Calculated properties

1. ErGdAg₂Bi (P4₂/mnm): PBE+U formation energy from the elements -0.40 eV atom⁻¹
2. InScO₃ (P6₃/mmc): DFT-PBEsol formation energy from the elements -2.59 eV atom⁻¹